Computed values

## the reaction CH3CH(CH3)OH* → CH3CH(CH2)OH* + H* on Ru(0001) precovered with 1.9 (MeCp) per nm², 1.59 nm² cell
harmonic transition-state theory on r2SCAN+rVV10//rev-vdW-DF2 results
remark: the same calculation in rev-vdW-DF2 missed its lab check on clean surfaces' barriers; may be too fast, as any rise to the separated fragments isn't counted
log10(kf/s⁻¹) at 200 °C: 5.9
log10(kf/s⁻¹) at 300 °C: 7.0
log10(kf/s⁻¹) at 400 °C: 7.8

## elementary step NH₂N* + * → NHN* + H* on Pt(111)
harmonic transition-state theory on rev-vdW-DF2 results
remark: this method missed its lab check on barriers
log10(kf/s⁻¹) at 200 °C: 5.7
log10(kf/s⁻¹) at 300 °C: 7.1
log10(kf/s⁻¹) at 400 °C: 8.0
base-10 logarithm of the per-site reverse rate constant in s⁻¹ at 300 °C and unit coverages: 6.3

## reaction Al(Me-amd)(CH3)* → Al(Me-amd)* + CH3* on Al/Cu-terminated θ-CuAl2(101), Me-amd: N,N'-dimethylacetamidinate
harmonic transition-state theory on optB88-vdW//rev-vdW-DF2 results
remark: the same calculation in rev-vdW-DF2 missed its lab check on barriers
log10(kf/s⁻¹) at 200 °C: 5.7
log10(kf/s⁻¹) at 300 °C: 7.1
log10(kf/s⁻¹) at 400 °C: 8.0
base-10 logarithm of the per-site reverse rate constant in s⁻¹ at 300 °C and unit coverages: 10.1

## bond-breaking step that turns adsorbed CH₃NH₂ into adsorbed CH₃NH plus hydrogen adatom on Al/Ru-terminated RuAl(110)
harmonic transition-state theory on optB88-vdW//rev-vdW-DF2 results
remark: the same calculation in rev-vdW-DF2 missed its lab check on barriers
log10(kf/s⁻¹) at 200 °C: 2.6
log10(kf/s⁻¹) at 300 °C: 4.4
log10(kf/s⁻¹) at 400 °C: 5.6
base-10 logarithm of the per-site reverse rate constant in s⁻¹ at 300 °C and unit coverages: 2.4
base-10 logarithm of the reactive sticking coefficient at 300 °C: -2.0

## reaction Si(CH3)2(OC(CF3)(CHC(CF3)(O)))* → hfac* + Si(CH3)2* on Cu(111), hfac: hexafluoroacetylacetonate
harmonic transition-state theory on r2SCAN+rVV10//rev-vdW-DF2 results
remark: the same calculation in rev-vdW-DF2 missed its lab check on barriers
log10(kf/s⁻¹) at 200 °C: 5.4
log10(kf/s⁻¹) at 300 °C: 7.0
log10(kf/s⁻¹) at 400 °C: 8.2
base-10 logarithm of the per-site reverse rate constant in s⁻¹ at 300 °C and unit coverages: 11.6

## reaction Rh(CH2CHCHCH2)(Cp)* → Rh(Cp)* + CH2CHCHCH2* on Rh(111) precovered with 10.2 O per nm², A = 1.57 nm²
harmonic transition-state theory on r2SCAN+rVV10//rev-vdW-DF2 results
remark: the same calculation in rev-vdW-DF2 missed its lab check on clean surfaces' barriers; an adsorbate's ring lies on the surface, and has nearly left its metal; DFT didn't follow the whole path; the slab's lower magnetic state isn't used; may be too fast, as any rise to the separated fragments isn't counted
log10(kf/s⁻¹) at 200 °C: -3.0
log10(kf/s⁻¹) at 300 °C: 0.3
log10(kf/s⁻¹) at 400 °C: 2.6

## the reaction Ni(tmeda)Cl* + AlH(CH3)2Cl* → Ni(tmeda)(CH3)Cl* + AlH(CH3)Cl* on Al-terminated Ni2Al3(10-11), tmeda: tetramethylethylenediamine
harmonic transition-state theory on r2SCAN+rVV10//rev-vdW-DF2 results
remark: the same calculation in rev-vdW-DF2 missed its lab check on barriers; the barrier may be far too high, as the path may not begin at the reactant's lowest pose
common logarithm of the rate constant of the forward reaction in s⁻¹ per site, at 200 °C and unit coverages: -8.3
common logarithm of the rate constant of the forward reaction in s⁻¹ per site, at 300 °C and unit coverages: -4.6
common logarithm of the rate constant of the forward reaction in s⁻¹ per site, at 400 °C and unit coverages: -2.0

## Ir(cyclo[CCH₂CH₂CHCHCH₂CH₂CH])* → Ir* + cyclo[CCH₂CH₂CHCHCH₂CH₂CH]* on Ir(211) with 3.7 O/nm² preadsorbed, A = 1.09 nm²
harmonic transition-state theory on optB88-vdW//rev-vdW-DF2 results
remark: the same calculation in rev-vdW-DF2 missed its lab check on clean surfaces' barriers; no saddle, and the path may rise further
log10(kf/s⁻¹) at 200 °C: -14.7
log10(kf/s⁻¹) at 300 °C: -9.9
log10(kf/s⁻¹) at 400 °C: -6.5
base-10 logarithm of the per-site reverse rate constant in s⁻¹ at 300 °C and unit coverages: 0.0

## bond-breaking step that turns adsorbed Hf(NH₂)F₄ into adsorbed Hf(NH)F₄ plus hydrogen adatom on Hf/N-terminated HfN(100)
harmonic transition-state theory on optB88-vdW//rev-vdW-DF2 results
remark: the same calculation in rev-vdW-DF2 missed its lab check on barriers
log10(kf/s⁻¹) at 200 °C: -0.1
log10(kf/s⁻¹) at 300 °C: 2.1
log10(kf/s⁻¹) at 400 °C: 3.6
base-10 logarithm of the per-site reverse rate constant in s⁻¹ at 300 °C and unit coverages: -3.4

## CH₃CH₂I* → CH₃CHI* + H* on Mo(110) precovered with 10.7 F/nm², A = 1.12 nm²
harmonic transition-state theory on RPBE//rev-vdW-DF2 results
remark: the layer has a lower arrangement that the search missed; the layer rearranges into a higher form than its reference, and a lower one may exist
log10(kf/s⁻¹) at 200 °C: -3.9
log10(kf/s⁻¹) at 300 °C: -1.1
log10(kf/s⁻¹) at 400 °C: 0.9

## the reaction Si3H8* → SiH3SiH2SiH2* + H* on Si-terminated C54-TiSi2(111) precovered with 4.4 CH3CH(CH3)O per nm², 1.36 nm² cell
harmonic transition-state theory on r2SCAN+rVV10//rev-vdW-DF2 results
remark: the same calculation in rev-vdW-DF2 missed its lab check on clean surfaces' barriers; the surface itself rearranges; the layer rearranges into a lower form than its reference; an adsorbed state may be short-lived; it may split as it lands; the layer has a lower arrangement that the search missed; the saddle has no imaginary mode on a rigid slab; counts from the reactant's rearranged layer; the top may be too high, as its layer is in a higher form than the reactant's; the search may have missed a lower arrangement of the layer; the barrier may be too low, as DFT didn't follow the whole path
log10(kf/s⁻¹) at 200 °C: -9.6
log10(kf/s⁻¹) at 300 °C: -6.4
log10(kf/s⁻¹) at 400 °C: -4.2

## the reaction NiCp(NO)* → Ni(NO)* + (Cp)* on Al/Ni-terminated NiAl(110) precovered with 22.4 Ni per nm², 0.94 nm² cell
harmonic transition-state theory on r2SCAN+rVV10//rev-vdW-DF2 results
remark: the same calculation in rev-vdW-DF2 missed its lab check on clean surfaces' barriers; the surface itself rearranges; may include the slab's own magnetism; the layer rearranges into a higher form than its reference, and a lower one may exist; an adsorbed state may be short-lived; only an estimate, as no saddle converged; may be too fast, as any rise to the separated fragments isn't counted
log10(kf/s⁻¹) at 200 °C: 9.7
log10(kf/s⁻¹) at 300 °C: 10.2
log10(kf/s⁻¹) at 400 °C: 10.6

## reaction Zr(CH3)* → Zr* + CH3* on Al-terminated D023-ZrAl3(110)
harmonic transition-state theory on rev-vdW-DF2 results
remark: this method missed its lab check on barriers; the saddle has no imaginary mode on a rigid slab
log10(kf/s⁻¹) at 200 °C: 1.2
log10(kf/s⁻¹) at 300 °C: 2.9
log10(kf/s⁻¹) at 400 °C: 4.0
base-10 logarithm of the per-site reverse rate constant in s⁻¹ at 300 °C and unit coverages: 7.4

## elementary step CH₃CCH* → CH₃CC* + H* on the Al/Cu-terminated η2-CuAl(001) surface, with cell axes ordered b < c < a
harmonic transition-state theory on r2SCAN+rVV10//rev-vdW-DF2 results
remark: the same calculation in rev-vdW-DF2 missed its lab check on barriers
log10(kf/s⁻¹) at 200 °C: -2.4
log10(kf/s⁻¹) at 300 °C: 0.3
log10(kf/s⁻¹) at 400 °C: 2.3
base-10 logarithm of the per-site reverse rate constant in s⁻¹ at 300 °C and unit coverages: 5.0
base-10 logarithm of the reactive sticking coefficient at 300 °C: -0.4

## decomposition of surface-bound cyclo[CH(SiH₂)CHCHCHCH] to surface cyclopentadienyl and surface SiH₂ on Mo₅Si₃(110) terminated by Si
harmonic transition-state theory on RPBE//rev-vdW-DF2 results
log10(kf/s⁻¹) at 200 °C: 3.6
log10(kf/s⁻¹) at 300 °C: 5.4
log10(kf/s⁻¹) at 400 °C: 6.7
base-10 logarithm of the per-site reverse rate constant in s⁻¹ at 300 °C and unit coverages: 8.9